Simulation summary

According to GGA-PBEsol, Sc₃Ge (space group Pm3̄m) has a ΔEf of -0.44 eV/atom.